First-principles data

Q: What does r²SCAN on rescaled PBEsol geometries give for an excess oxygen atom in a-VN (begun with parallel moments, mean over cells, most stable site half filled in equilibrium with ideal triplet O2 gas) (remark: not checked against measurements; this functional tends to overestimate metals' moments; a most stable site has a host atom moved to another place, and a lower one may have been missed; the glass itself settled at a site, which makes this unsure; the magnetic state may change with the impurity at a site; a learned potential made the glass)?
A: The decadic logarithm of the 25 °C gas pressure in bars is -109.2, the decadic logarithm of the 100 °C gas pressure in bars is -85.3 and the decadic logarithm of the 400 °C gas pressure in bars is -43.1.

Q: What does PBEsol on rescaled r²SCAN geometries give for an extra N atom in amorphous Ta50N32O18 (mean over cells, most stable site half filled in equilibrium with ideal N2 gas) (remark: not checked against measurements; a site's energy may be too low, if the glass itself settled; a most stable site has a host atom moved to another place, and a lower one may have been missed; a cell of the glass isn't fully settled; a learned potential made the glass)?
A: The decadic logarithm of the 25 °C gas pressure in bars is -70.5, the decadic logarithm of the 100 °C gas pressure in bars is -54.5 and the decadic logarithm of the 400 °C gas pressure in bars is -26.2.

Task: estimate the RPBE on rescaled r²SCAN geometries result for an extra F atom in amorphous Ta36Si14N50 (mean over cells, most stable site half filled in equilibrium with ideal F2 gas) (remark: not checked against measurements; a cell of the glass isn't fully settled; a most stable site has a host atom moved to another place, and a lower one may have been missed; a learned potential made the glass).
Answer: decadic logarithm of the 25 °C gas pressure in bars -107.5, decadic logarithm of the 100 °C gas pressure in bars -84.2 and decadic logarithm of the 400 °C gas pressure in bars -42.9

Task: estimate the RPBE on rescaled r²SCAN geometries result for an excess oxygen atom in a-Ti47N33O20 (mean over cells, most stable site half filled in equilibrium with ideal triplet O2 gas) (remark: not checked against measurements; the glass itself settled at a site, which makes this unsure; a cell of the glass isn't fully settled; a most stable site has a host atom moved to another place, and a lower one may have been missed; a learned potential made the glass).
Answer: decadic logarithm of the 25 °C gas pressure in bars -131.0, decadic logarithm of the 100 °C gas pressure in bars -102.7 and decadic logarithm of the 400 °C gas pressure in bars -52.8

Task: estimate the PBEsol on rescaled r²SCAN geometries result for an extra O atom in amorphous ZrB2 (mean over cells, most stable site half filled in equilibrium with ideal triplet O2 gas) (remark: not checked against measurements; a most stable site has a host atom moved to another place, and a lower one may have been missed; a cell of the glass isn't fully settled; a learned potential made the glass).
Answer: decadic logarithm of the 25 °C gas pressure in bars -120.7, decadic logarithm of the 100 °C gas pressure in bars -94.5 and decadic logarithm of the 400 °C gas pressure in bars -48.2

Q: What does RPBE on rescaled r²SCAN geometries give for an excess nitrogen atom in a-TiSi (mean over cells, most stable site half filled in equilibrium with ideal N2 gas) (remark: not checked against measurements; a learned potential made the glass)?
A: The decadic logarithm of the 25 °C gas pressure in bars is -45.8 and the decadic logarithm of the 100 °C gas pressure in bars is -34.8.

Q: What does r²SCAN give for an excess argon atom in a-TiSi (mean over cells, most stable site half filled in equilibrium with ideal Ar gas) (remark: not checked against measurements; a site's energy may be too low, if the glass itself settled; a most stable site has a host atom moved to another place, and a lower one may have been missed; a learned potential made the glass)?
A: The decadic logarithm of the 25 °C gas pressure in bars is 77.8, the decadic logarithm of the 100 °C gas pressure in bars is 63.5 and the decadic logarithm of the 400 °C gas pressure in bars is 38.1.